First-principles data

Crystal  Symmetry  System  Theory  Em(V_O) along the lowest-barrier path (MLIP) [eV]
B3 zinc oxide  -  ion: O, by: vacancy, directions: 1  a learned potential (on structures that it relaxed and DFT didn't)  1.47
orthorhombic Mg₂NiO₃  Immm, #71  ion: O, by: vacancy, directions: 1  a learned potential (on structures that it relaxed and DFT didn't)  2.28
Pb2BiVO6  Cmc21  ion: O, by: vacancy, directions: 1  a learned potential (on structures that it relaxed and DFT didn't)  0.43
Zr2GeO6  C2/c  ion: O, by: vacancy, directions: 1  a learned potential (on structures that it relaxed and DFT didn't)  1.67
LiBaLaWO6  Pc  ion: O, by: vacancy, directions: 1  a learned potential (on structures that it relaxed and DFT didn't)  1.33
orthorhombic Ba₁₂Zr₉Mo₂O₃₆  Cmmm, #65  ion: O, by: vacancy, directions: 1  a learned potential (on structures that it relaxed and DFT didn't)  2.28
cubic calcium pyroantimonate  Fd-3m, #227  ion: O, by: vacancy, directions: 1  a learned potential (on structures that it relaxed and DFT didn't)  4.20
Y2CdWO7  Cmcm  ion: O, by: vacancy, directions: 1  a learned potential (on structures that it relaxed and DFT didn't)  1.81
Sn5O6  P21/c  ion: O, by: vacancy, directions: 1  a learned potential (on structures that it relaxed and DFT didn't)  0.21
orthorhombic NaLaTa₂O₇  Imma, #74  ion: O, by: vacancy, directions: 1  a learned potential (on structures that it relaxed and DFT didn't)  3.09
trigonal CuZn₂ScO₄  P-3m1, #164  ion: O, by: vacancy, directions: 1  a learned potential (on structures that it relaxed and DFT didn't)  0.87
monoclinic CaBiNiSbO₆  Pc, #7  ion: O, by: vacancy, directions: 1  a learned potential (on structures that it relaxed and DFT didn't)  1.41
Y3SbO7  Cmcm  ion: O, by: vacancy, directions: 1  a learned potential (on structures that it relaxed and DFT didn't)  0.98
Bi2O2Te  I4/mmm  ion: O, by: vacancy, directions: 1  a learned potential (on structures that it relaxed and DFT didn't)  0.49